Calculated properties

* InGaZnO4 in the amorphous phase, O atom (bonded to 1 In and 2 Ga; 2.88 Å from the defect) at an O vacancy holding two H (charge 0; as two H on metals; the missing O was bonded to 3 In and 1 Zn; nearest metals In at 1.8 Å, Zn at 2.0 Å, In at 2.2 Å, In at 2.6 Å and Ga at 3.5 Å): LAK on r2SCAN geometries (remark: such values missed their lab check; a learned potential made the glass; includes a lasting rearrangement of the glass) oxygen-17 quadrupolar coupling C_Q 4.92 MHz